Computed values

r2SCAN+rVV10 run on α-cristobalite SiO2(101) terminated by 4.9 non-geminal single silanol groups per nm², reaction O-HfCl3* + H2 → O-HfHCl2* + HCl (co-reactant's ligand exchange; following O-H* + HfCl4 → O-HfCl3* + HCl; the grafted Hf is bonded to one O and one OH of the surface), 1.63 nm² supercell (remark: this method missed its lab check on barriers) finished: activation barrier (from the adsorbed state) = 1.65 eV, transition-state energy (relative to the separated reactants) = 1.58 eV, reverse barrier (from the adsorbed products) = 0.03 eV, overall barrier (largest rise from any state to a later one, desorption included) = 2.06 eV